Q: What does PBEsol on HSE06 geometries give for Zr(Hf)-H(i) in monoclinic HfO2 [P2_1/c, No. 14] (charge 0, spin 1/2, about C1 symmetry, nucleus: Hf with 7 O at 2.05 to 2.25 Å, 3.53 Å from the atom with the most spin) (remark: hardly checked against measurements for such a metal; this charge is never the stable one; the isotropic part lacks core polarization)?
A: The isotropic ¹⁷⁷Hf hyperfine coupling a is 10.8 MHz and the axial ¹⁷⁷Hf hyperfine coupling b (A∥ = a + 2b) is -0.38 MHz.

Q: What does ωB97X-D3(BJ) give for the gas-phase oxidative addition of HBr to NiCl2 to form NiHBrCl2 (remark: spin-contaminated; a species has a lower, rearranged form)?
A: The Br-H distance (broken bond, in the product) is 3.87 Å, the Br-H Mayer bond order (broken bond, in the product) is 0.03, the Ni-Br distance (new bond in the product) is 2.46 Å, the Ni-Br Mayer bond order (new bond in the product) is 0.45, the Ni-H distance (new bond in the product) is 1.42 Å and the Ni-H Mayer bond order (new bond in the product) is 0.77.

Q: What does r2SCAN+rVV10 on r2SCAN geometries give for one impact of a neutral 25 eV Ar atom on Si(111) fully capped with H on top Si sites, 7.8 nm⁻² of which have been exchanged for Br (incident along the normal, aimed at a point 0.1 Å from the highest Si atom, on a line that passes 0.10 Å from Br 2.2 Å above the top and 0.10 Å from Si at the top, slab at 0 K) (remark: not checked against measurements; one trajectory, not a mean)?
A: The lasting energy change (of the relaxed slab and whatever left it, at rest, over the untouched slab and the free projectile) is 7.01 eV.

Q: What does optB88-vdW//rev-vdW-DF2 give for the reaction Ru(tmm)(CO)3* → Ru(CO)3* + tmm* on Al-terminated RuAl(100) precovered with 3.1 CH3CH(CH2)CH3 per nm² (1.61 nm² cell, tmm: trimethylenemethane) (remark: the same calculation in rev-vdW-DF2 missed its lab check on clean surfaces' barriers; only an estimate, as no saddle converged; the clean surface's value is doubtful)?
A: The energy of the transition state less that on the clean surface, both relative to the gas is 2.96 eV.